RbAcV2O6 (P4/mmm); r2SCAN+U; volume per atom: 15.7 Å3/atom